Simulation summary

monoclinic Ag₂Al₂SSe₃ in C2, #5 / r2SCAN / rms displacement u_rms of Ag along [100] at T = 298 K: 0.180 Å / RMS atomic displacement (Ag, b axis, 298 K): 0.163 Å / rms displacement of Ag along c at 298 K: 0.180 Å / rms displacement u_rms of Al along [100] at T = 298 K: 0.105 Å / RMS atomic displacement (Al, b axis, 298 K): 0.108 Å / rms displacement of Al along c at 298 K: 0.108 Å
1T-tin diselenide in P3̄m1, #164, substitutional N impurity at the Se site / r2SCAN+rVV10 with HSE06 band edges / no-phonon line energy for hole trapping by the defect in charge state -1: 0.78 eV / reorganization energy for hole capture by the q = -1 defect: 0.42 eV / mean energy of the phonons coupled to hole capture by a centre of charge -1: 19 meV / Huang–Rhys factor S (lower bound, hole capture, q = -1): 21.9 / classical activation barrier to radiationless hole capture at a centre of charge -1: 0.07 eV
rhombohedral HgNa₄P₂ in R3̄m, #166, Hg interstitial / HSE06 / (0/2+) level relative to the valence band maximum: 0.33 eV / (0/2+) level's depth below the conduction band minimum: 1.25 eV
tetragonal FeGaRu₂ in P4/mmm, #123 / r2SCAN + spin-orbit coupling / orbital moment per Ru atom (M ∥ c): 0.010 Bohr magnetons / orbital moment per Fe atom (M ∥ c): 0.060 Bohr magnetons / m_orb(Ru) for M ∥ a: 0.001 Bohr magnetons / m_orb(Fe) for M ∥ a: 0.057 Bohr magnetons
SrNiIrCu in R3m / r2SCAN / V_zz at the Ir nucleus: 5.36 ×10²¹ V/m² / EFG asymmetry parameter η at the Ir site: 0.00 / magnitude of e²qQ/h at the Ir site: 106 MHz / highest ν_NQR(Ir): 52.8 MHz
P-31m Ta2N(11-2-1) on R3m GeTe(11-20) / r2SCAN+rVV10 / interfacial dipole energy: -0.13 eV
tetragonal C₄H₆AgN₃ in I4̄2d, #122, vacant N site, 8d site (0.02, 0.25, 0.12) / r2SCAN+rVV10 with HSE06 band edges / reorganization energy for hole capture by the q = -1 defect: 0.54 eV
FeCoAs in P-62m / r2SCAN + spin-orbit coupling / magnetocrystalline anisotropy energy per unit volume: -0.063 MJ/m³ / MCA energy: -0.015 meV per magnetic atom
orthorhombic GeN₅NbY₂ in Cmc2₁, #36 / HSE06 + spin-orbit coupling / thermoelectric power of the undoped crystal parallel to the b axis at 600 K: -66 μV/K / S_c (undoped, 900 K): -44 μV/K
monoclinic Ba₂O₁₈Te₃V₄ in C2/c, #15, r2SCAN-optimized structure / G0W0@HSE06 / calculated smallest direct band-gap energy E_g,dir: 5.08 eV
tetragonal Al₂CoIr₂NiTi₂ in P4̄m2, #115 / r2SCAN + spin-orbit coupling / magnetocrystalline anisotropy energy per unit volume: -0.70 MJ/m³ / MCA energy: -0.47 meV per magnetic atom
YAlO₃(010) covered by Rh(001) / r2SCAN+rVV10 (remark: this method failed a lab check: a work of adhesion's change between two substrates) / interfacial work of separation: 1.00 J/m^2 / effective work of adhesion min(W_sep, 2γ_metal): 1.00 J/m^2 / equilibrium contact angle: 132 degrees
Ti2Mn3Al in P63/mmc / r2SCAN (remark: The state that began with all its spins parallel has lost its moments, and lies 181 meV per spin above this order in r2SCAN, which is far more than parallel spins do in the model. So its spins don't follow the model, and none of these values can be relied on) / T_CW: 1820 K
BaCaSnSb2 in Cmc21 / r2SCAN+rVV10 / √⟨u²⟩ per Cartesian component for Ba at 0 K: 0.043 Å / √⟨u²⟩ per Cartesian component for Ca at 0 K: 0.062 Å / √⟨u²⟩ per Cartesian component for Sn at 0 K: 0.046 Å / √⟨u²⟩ per Cartesian component for Sb at 0 K: 0.045 Å
PbBAsO5 in P31, at 300 K / r2SCAN / lattice heat conductivity: 1.3 W m-1 K-1 / lattice contribution to the thermal diffusivity: 0.60 mm²/s / anharmonic phonon linewidth as a percentage of phonon frequency (weighted by heat capacity): 4.0
monoclinic NiSO₄·H₂O in C2/c, #15, at T = 300 K / r2SCAN+U / phonon frequency below which 90% of the heat is carried: 188 1/cm